Task: estimate the LDA result for scandium replacing titanium (Sc_Ti) in a sheet of Sn2TiS6 (on 1 of 4 sublattice sites) (remark: doubtful).
Answer: work function 6.91 eV

Task: estimate the rVV10 result for lead replacing gallium (Pb_Ga) in cubic Ga3U (Pm-3m, no. 221) (on 1 of 24 sublattice sites).
Answer: substitution energy 0.77 eV

Task: estimate the AM05 result for lead replacing aluminum (Pb_Al) (site 3 of 4) in tetragonal Al4Ni3Co2Ti (P4mm, no. 99) (on 1 of 16 sublattice sites) (remark: doubtful: it includes the strain energy of another functional's geometry).
Answer: substitution energy 2.86 eV

Q: What does MS-B86bl give for the (100) face of tetragonal InPt3 (I4/mmm, no. 139) (4.1 Å thin film)?
A: The work function is 4.87 eV.

Task: estimate the HSE result for the (010) face of orthorhombic HgCd2SSe2 (Cmc2_1, no. 36) (7.4 Å thin film).
Answer: calculated band gap 1.96 eV

Q: What does r²SCAN give for Zr5Sn3Si (P63/mcm)?
A: The lattice constant a is 8.675 Å and the lattice constant c is 5.877 Å.

Task: estimate the optB88-vdW result for monoclinic InRuO4 (P2/c, no. 13) (remark: not the ground state).
Answer: net moment 0.25 μB per atom

Task: estimate the HSE result for monoclinic Ca5N2S2 (C2/m, no. 12).
Answer: lattice constant a 13.06 Å, lattice constant b 4.603 Å, lattice constant c 7.548 Å, density 2.610 g/cm³, mean distance to the nearest neighbour 2.478 Å and mean distance from S to its 7 nearest neighbours 2.893 Å

Q: What does mBEEF give for sulfur replacing phosphorus (S_P) (site 5 of 6) in monoclinic Ga4P3As (Pm, no. 6) (on 1 of 12 sublattice sites) (remark: doubtful: it includes the strain energy of another functional's geometry)?
A: The substitution energy is 0.94 eV.

Task: estimate the HSE12 result for a neutral scandium interstitial (Sc_i) in monoclinic Zn3ScMg (P2_1/m, no. 11) (supercell size: 40 atoms).
Answer: density of states within about 0.4 eV of the Fermi level 0.341 states/eV per atom

Q: What does r2SCANh give for thortveitite-type Ca2As2O7 (C2/m)?
A: The calculated widest gap near the Fermi level is 5.446 eV and the calculated gap between filled and empty levels is 5.446 eV.

Task: estimate the r2SCAN+D3(BJ)-ATM+SOC result for a neutral iridium vacancy (V_Ir) (site 2 of 3) in tetragonal Ir4La2SbAs3 (P-4m2, no. 115) (supercell size: 30 atoms).
Answer: density of states within about 0.4 eV of the Fermi level 0.479 states/eV per atom

Q: What does r²SCAN give for Pb3TeSeBr2 (P-1)?
A: The energy of formation is -0.82 eV per atom.

Task: estimate the HSE result for BaGe2 (P4332).
Answer: density 5.623 g/cm³, mean distance to the nearest neighbour 2.843 Å, lattice constant a 6.937 Å and mean distance from Ge to its 3 nearest neighbours 2.553 Å
In experiments on BaGe2 (P4332), a = 6.88 Å (cubic SrSi2 type). In experiments on BaGe2 (orthorhombic BaSi2 type, Pnma), the density is 5.14 g/cm³.

Task: estimate the r2SCAN+SOC result for the (100) face of tetragonal InZr2Mg (I4/mmm, no. 139) (10.9 Å thin film) (remark: doubtful: it includes the strain energy of another functional's geometry).
Answer: surface energy 1.47 J/m²

Task: estimate the HSE result for the (100) face of orthorhombic PtZr2Si2 (Immm, no. 71) (3.8 Å thin film).
Answer: calculated band gap 0.00 eV

Task: estimate the GGA-PBEsol result for the (001) face of orthorhombic Zr3As2 (Pnma, no. 62) (10.1 Å thin film).
Answer: density of states within about 0.2 eV of the Fermi level 0.821 states/eV per atom

Task: estimate the HSE result for a neutral phosphorus vacancy (V_P) (site 3 of 4) in tetragonal Al6InP7 (I-4m2, no. 119) (supercell size: 28 atoms).
Answer: calculated widest gap near the Fermi level 1.251 eV and calculated gap between filled and empty levels 0.000 eV

Q: What does PET-MAD-S 1.6 (machine-learned potential) give for orthorhombic AlV4B5 (Amm2, no. 38)?
A: The bulk modulus is 194 GPa.

Q: What does r²SCAN give for antimony replacing tellurium (Sb_Te) (next to 2 Ti and 1 Zr) in monoclinic TiZrSe3Te (Pm, no. 6) (on 1 of 4 sublattice sites)?
A: The density of states within about 0.4 eV of the Fermi level is 0.308 states/eV per atom.

Task: estimate the r²SCAN result for tetragonal Pd2OCl2 (I4_1/amd, no. 141).
Answer: mean electron mass 1.31 electron masses

Q: What does GGA-PBEsol give for orthorhombic AlTi5 (Cmmm, no. 65) (remark: doubtful: it relaxed to a cell whose proportions differ from the given one's by over 8%)?
A: The volume is 16.3 Å³ per atom.

Q: What does HSE give for orthorhombic Hf3Y2La2 (Amm2, no. 38)?
A: The energy of formation is 0.20 eV per atom.

Task: estimate the HSE12s result for the (010) face of monoclinic GaInNAs (Cm, no. 8) (5.5 Å thin film) (remark: doubtful: this k-mesh is coarse for a metal).
Answer: ionization potential 5.16 eV

Q: What does r²SCAN give for theta-CuAl2 (I4/mcm, no. 140)?
A: The lattice constant a is 6.010 Å, the lattice constant c is 4.775 Å, the density is 4.524 g/cm³, the mean distance to the nearest neighbour is 2.501 Å and the shortest distance between two atoms is 2.388 Å.
In experiments on CuAl2 (I4/mcm), a = 6.067, c = 4.877 Å (θ) and the density is 4.34 g/cm³ (θ, tetragonal).

Q: What does GGA-PBEsol give for InAl3BAs5 (R3m) (remark: without LO-TO splitting)?
A: The top optical phonon is 610 cm⁻¹.

Q: What does HSEsol give for Nb3W5 (Im-3m)?
A: The density of states within about 0.4 eV of the Fermi level is 0.442 states/eV per atom.

Q: What does PBEsol+DMFT give for the (110) face of cubic AgNiMg2 (Fm-3m, no. 225) (6.7 Å thin film)?
A: The largest lasting moment of a d shell in the paramagnet is 0.070 μB, the largest instantaneous moment of a d shell is 0.844 μB and the mass enhancement of the quasiparticles is 1.147.

Task: estimate the HSEsol result for a neutral gold vacancy (V_Au) in orthorhombic AuTi3C (Cmcm, no. 63) (supercell size: 30 atoms).
Answer: density of states within about 0.4 eV of the Fermi level 0.498 states/eV per atom

Task: estimate the r²SCAN result for Sc6PtSeS (P-6).
Answer: calculated band gap 0.00 eV

Task: estimate the r2SCAN+rVV10 result for HfCrAs (P-62m).
Answer: density of states within about 0.4 eV of the Fermi level 0.741 states/eV per atom

Q: What does r²SCAN give for Sn5Ge2Si5 (P1)?
A: The lattice constant a is 4.208 Å, the lattice constant b is 7.309 Å and the lattice constant c is 11.10 Å.